compound & symmetry & case & functional & remark & result \\
\hline
TiSiC$_{2}$ & R3m & (11$\bar{2}$0) surface plane, 6.3 Å thick layer & GGA-PBE & doubtful: it includes the strain energy of another functional's geometry & E$_{surf}$ 2.04 J/m² \\
TiSnS4 & Imma & (110) surface, 7.6 Å film & SevenNet-0 (machine-learned potential) & - & E$_{surf}$ 0.26 J/m² \\
Ca$_{4}$Bi$_{2}$O & I4/mmm & (100) surface plane, 9.4 Å thick layer & r²SCAN & - & mean nearest-neighbour distance 2.699 Å; vertical distance between the film's topmost and bottommost nuclei 7.769 Å; min. internuclear distance 2.338 Å \\
tetragonal BaZn$_{2}$As$_{2}$ & - & (101) surface plane, 3.9 Å thick layer & GGA-PBEsol & - & electron affinity χ 3.41 eV \\
CuPt-ordered In$_{2}$PAs & - & (11$\bar{2}$0) surface plane, 6.3 Å thick layer & HSE & - & electron affinity χ 4.37 eV \\
RuRh & R$\bar{3}$m & (11$\bar{2}$0) surface plane, 6.7 Å thick layer & GGA-PBEsol & - & D(E) averaged from about 0.2 eV below to about 0.2 eV above E$_{F}$ 1.506 states/eV per atom \\
NaLi$_{2}$CuTiSe$_{4}$ & P$\bar{4}$2m & - & LDA & - & CBM effective mass 1.11 m_0 \\
Hf$_{2}$CSn MAX phase & P6$_{3}$/mmc & neutral Hf antisite on the Sn site (Hf$_{Sn}$), supercell size: 32 atoms & r²SCAN & - & D(E) averaged from about 0.4 eV below to about 0.4 eV above E$_{F}$ 0.405 states/eV per atom \\
Al$_{6}$WO$_{12}$ & R$\bar{3}$ & - & WC & doubtful: it includes the strain energy of another functional's geometry & ΔH$_{f}$ -2.78 eV atom⁻¹ \\
PtTe$_{2}$ (platinum ditelluride) & P$\bar{3}$m1 & - & LDA & - & D(E) averaged from about 0.4 eV below to about 0.4 eV above E$_{F}$ 0.384 states/eV per atom \\
Cd$_{3}$ZnO$_{4}$ & C2/m & (010) surface plane, 4.9 Å thick layer & PBE+D3 & - & ionization potential 4.93 eV \\
TaNbN & P3m1 & neutral N vacancy (V$_{N}$), supercell size: 27 atoms & GGA-PBEsol & - & D(E) averaged from about 0.4 eV below to about 0.4 eV above E$_{F}$ 0.491 states/eV per atom \\
ZnCdC$_{2}$O$_{6}$ & R$\bar{3}$ & substitutional Ga impurity at the C site (Ga$_{C}$), with 25% gallium & GGA-PBEsol & - & lattice constant a 4.894 Å; lattice parameter c 15.71 Å; average of the 3 shortest interatomic distances from the doping site 1.763 Å; volumetric strain based on volume per atom 4.896 % \\
Cu2WS2Se2 & Fmm2 & sheet, 2 layers & PBE+D3(BJ) & - & calculated minimum direct band gap 1.461 eV \\
In (indium) & Im$\bar{3}$m & substitutional Ag atom (Ag$_{In}$), sublattice concentration 1/32 & MACE-MPA-0 (machine-learned potential) & - & substitution energy 0.21 eV \\
MnCl2 & C2/m & O substituting for Cl, 1 in 24 & r2SCAN+rVV10 & doubtful: it includes the strain energy of another functional's geometry & substitution energy 0.53 eV \\
Fe$_{2}$Co$_{5}$ & - & (100)-oriented film, ~8 Å thick ({310} of the parent cubic lattice), outermost Fe replaced by Mn & r²SCAN & - & D(E) averaged from about 0.2 eV below to about 0.2 eV above E$_{F}$ 0.674 states/eV per atom; spin polarization ratio near the Fermi energy -68.75 %; maximum spin magnetic moment on a single atom 3.936 μB \\
Cu6SbAsSe8 & Amm2 & - & MS2 & doubtful: it includes the strain energy of another functional's geometry & ΔE$_{mix}$ vs. I$\bar{4}$2m Cu$_{3}$SbSe$_{4}$ and I$\bar{4}$2m Cu$_{3}$AsSe$_{4}$ 2.824 meV per atom \\
TiTaSi$_{2}$ & Immm & (100) surface plane, 8.9 Å thick layer & WC & doubtful: it includes the strain energy of another functional's geometry & E$_{surf}$ 2.25 J/m² \\
Li$_{2}$Si & R$\bar{3}$m & (11$\bar{2}$0) surface plane, 6.5 Å thick layer & r²SCAN & - & work function φ 3.54 eV \\
cubic niobium-tin & - & neutral C interstitial defect (C$_{i}$), supercell size: 32 atoms & GGA-PBE & doubtful & D(E) averaged from about 0.4 eV below to about 0.4 eV above E$_{F}$ 0.895 states/eV per atom \\
HfSnS$_{2}$Se$_{2}$ & P2/m & atomically thin sheet, 3L & PBE+D3(BJ) & - & work function φ 5.92 eV \\
TiSiO4 & Pmc21 & (010) surface, 15.3 Å film & r²SCAN & - & electron affinity χ 3.26 eV \\
Ga$_{2}$AlN$_{3}$ & P3m1 & substitutional Hg impurity at the Ga site (Hg$_{Ga}$) (site 2 of 2), sublattice concentration 1/8 & MACE-MPA-0 (machine-learned potential) & - & substitution energy 5.04 eV \\